1. Si migration along the Si⁰-Si³⁺-O path at the Si(001)/SiO<sub>2</sub> interface (model A, entry 1, Si-Si bond length 2.39 Å, Si-O-Si bond angle 118°): HSE06 hybrid DFT formation energy with respect to the atom in crystalline silicon 3.57 eV, final-state energy relative to the initial state of the hop 0.830 eV